Computed values

Compound, Method, Remark, "Log10 of the reaction probability per collision (100 °C, high-pressure limit)", "Log10 of the reaction probability per collision (200 °C, high-pressure limit)", "Log10 of the reaction probability per collision (300 °C, high-pressure limit)", "Log10 of the reaction probability per collision (400 °C, high-pressure limit)"
gas-phase silylation RuCp2 + SiH4 → Ru(SiH3)Cp + CpH, transition-state theory with Eckart tunneling on ωB97M-V//ωB97X-D3(BJ), "not checked against measurements; in ωB97M-V at 300 °C it's limited by the products' separation, so only an upper bound", -42.1, -32.4, -26.1, -21.6
SiH2I2 + HCl → SiHClI2 + H2 (gas-phase protonolysis), transition-state theory with Eckart tunneling on ωB97M-V//ωB97X-D3(BJ), this method missed its lab check on rates, -25.7, -21.0, -18.0, -15.8